Simulation summary

Task: estimate the DFT (r2SCAN) result for Pt$_6$Ag$_2$Sn$_8$H (space group P$\bar{1}$) (spin polarisation off).
Answer: heat of formation -0.36 eV/atom

Q: What does r2SCAN+U give for Ca2Ti5O9 (space group Pmm2)?
A: The volume per atom is 11.7 Å3/atom.

Q: What does DFT (r2SCAN) give for Hf$_{15}$MoGe$_{16}$ (space group Cm)?
A: The bulk elastic modulus is 138 GPa.

Task: estimate the hybrid DFT (HSE06) result for indium(I) tetrafluoroborate (space group Pnma).
Answer: theoretical VBM–CBM gap 5.26 eV